Scandium at the gallium position complexed with a gallium vacancy in GaN (charge -2, spin 1/2, about C1 symmetry, nucleus: Ga with 4 N at 1.92 to 1.96 Å, 1.92 Å from the atom with the most spin, the lower in isotropic coupling's size of 2 such) was studied in DD-PBE0 on HSE06 geometries, where its CQ(⁶⁹Ga) equals 14.4 MHz and its net spin within the atom's Voronoi cell equals -0.004 electrons.